Simulation summary

ωB97M-V//r2SCAN+rVV10 gives the reaction BH3(g) + H* → BH2* + H2(g) (exchange with a surface group; the two bonds swap partners) at a surface Si atom on H-terminated Si(111) (cell cross-section 1.15 nm² parallel to the surface) (remark: not checked against measurements) an adsorption energy before reaction (negative if bound) of -0.65 eV and a reaction energy (from the separated reactants to the separated products) of 0.13 eV.
ωB97M-V//r2SCAN+rVV10 predicts that the reaction O-SiMe2(NMe2)* + H2 → O-SiHMe2* + HNMe2 (co-reactant's ligand exchange; following O-H* + SiMe2(NMe2)2 → O-SiMe2(NMe2)* + HNMe2; the grafted Si is bonded to one O of the surface) on hydroxylated α-cristobalite SiO<sub>2</sub>(101) with 4.9 single silanols per nm² (cell cross-section 1.63 nm² parallel to the surface) (remark: not checked against measurements) has an adsorption energy before reaction (negative if bound) of -0.08 eV, a reaction energy (from the separated reactants to the separated products) of 0.91 eV, a reaction energy (from the separated reactants to the adsorbed products, before desorption) of 0.65 eV and a desorption energy of the gaseous product of 0.26 eV.
r2SCAN+rVV10 gives the reaction SiCl2(g) + H* → SiHCl2* (insertion in a surface bond) at a surface Ge atom next to Si on H-terminated Si(001)-(2×1) (cell cross-section 2.36 nm² parallel to the surface) (remark: not checked against measurements) an adsorption energy before reaction (negative if bound) of -0.64 eV and a reaction energy (from the separated reactants to the product) of -2.17 eV.
HSE06-D3(BJ)//r2SCAN+rVV10 gives the etch step (*N)2(*NH)Si(NH2) + H2O(g) → (*N)2Si(NH2)(OH) + *NH2 (H2O breaking the Si-N back bond (to *NH)) on amorphous Si<sub>3</sub>N<sub>4</sub> surface terminated with 4.3 NH<sub>2</sub> and 4.3 NH per nm² (reacting Si initially has N nearest neighbors at 1.71, 1.71, 1.81 and 1.85 Å and loses its bond to the one at 1.71 Å, 1.16 nm² cell) (remark: not checked against measurements; one patch of a glass that a learned potential made; one site of one small amorphous model; the surface is metastable, as it has a lower form) an adsorption energy before reaction (negative if bound) of -0.69 eV and a reaction energy (from the separated reactants to the product, at the best site found) of 1.77 eV.
HSE06-D3(BJ)//r2SCAN+rVV10 predicts that the reaction SnCl2(g) + H* → SnHCl2* (insertion in a surface bond) at a surface Ge atom on H-terminated Ge(110) (cell cross-section 1.36 nm² parallel to the surface) (remark: not checked against measurements) has an adsorption energy before reaction (negative if bound) of -0.80 eV and a reaction energy (from the separated reactants to the product) of -0.86 eV.